clean β-Ga2O3(010) slab, Mo atom (bonded to 6 F, and to O of the surface) of intact adsorbed MoF6, adsorption density 0.73 nm⁻² / r2SCAN ΔSCF on r2SCAN+rVV10 geometries (remark: not checked against measurements; the surface is metastable, as it has a lower form; partly dissociated, with a bond stretched by over 18%; at best metastable, as a reacted form is lower; a bond of the surface opens; less sure for a transition metal in a compound) / initial-state component of the Mo 3d5/2 binding energy shift with respect to Mo coordinated by 6 F atoms in gaseous MoF6: -1.61 eV